Compound  System  Method  Remark  log10 of the equilibrium fractional coverage of the molecular (non-dissociated) precursor state at 250 °C, ignoring its reactions
amorphous SiO2 with 4.1 OH per nm²  tetrakis(ethylmethylamido)hafnium adsorbed on a full inhibitor layer of acetic acid (bound by AcOH + OH* → C2H3O2* + H2O; 3.4 per nm²), less one molecule per cell,, 1.45 nm² cell, gas at 10 Pa  transition-state theory on r²SCAN+rVV10  not checked against measurements; one patch of a glass that a learned potential made; the slab has a lower form; with estimated vibrations  -12.5
β-Si3N4(0001) with 6.0 OH and 6.0 NH per nm²  HfCl4 adsorbed on a full inhibitor layer of bis(dimethylamino)dimethylsilane (bound by SiMe2(NMe2)2 + H* → SiC4H12N* + C2H7N; 2.0 per nm²), less one molecule per cell,, 1.50 nm² cell, gas at 10 Pa  transition-state theory on HSE06-D3(BJ)//r²SCAN+rVV10  not checked against measurements; the slab has a lower form; with estimated vibrations  0.0